Calculated properties

CsTaBr6 (R-3, no. 148)
functional: HSE06 hybrid DFT
calculated band gap Eg: 3.0 eV

Pb7Bi4Te11Se2 (C2/m, no. 12)
functional: HSE06 hybrid DFT
calculated band gap Eg: 1.1 eV

ZrF2 (P6_3/mmc, no. 194)
functional: HSE06+D3
calculated band gap Eg: 2.5 eV

orthorhombic SnSe (Pnma, no. 62)
functional: HSE06 hybrid DFT
calculated band gap Eg: 1.2 eV
expt.: band gap = 0.9 eV (Pnma, indirect)

NaMoO2 (P-1, no. 2)
functional: HSE06 hybrid DFT
calculated band gap Eg: 1.9 eV

SiO2 (P2_1, no. 4)
functional: r2SCAN meta-GGA
calculated band gap Eg: 6.5 eV
expt.: SiO2 (phase not stated): band gap = 8.8 eV (approximate value)

Na6CaLaTe2 (P4/nmm, no. 129)
functional: r2SCAN meta-GGA
calculated band gap Eg: 0.0 eV

PbHf3O8 (Pmmm, no. 47)
functional: HSE06 hybrid DFT
calculated band gap Eg: 2.9 eV

MgZn2As2 (P4_2/nmc, no. 137), non-spin-polarized
functional: HSEsol
calculated band gap Eg: 0.9 eV

SnTa2O6 (R3m, no. 160)
functional: HSE06 hybrid DFT
calculated band gap Eg: 3.8 eV

YBiZrO5 (R3m)
functional: HSE06 hybrid DFT
calculated band gap Eg: 4.5 eV

Ga2O3 (R-3, no. 148)
functional: r2SCAN meta-GGA
calculated band gap Eg: 3.2 eV
expt.: Ga2O3 (β, C2/m): band gap = 4.7 eV